Computed values

With r2SCAN, we obtain for alpha-bismuth niobate a calculated density of 7.24 g/cc, an energy above the lowest-energy combination of other phases of -38 meV per atom and an E_coh of 5.65 eV atom⁻¹. Measurements on BiNbO4 (phase not stated) find a density of 7.297 g/cm³ (from XRD lattice parameters).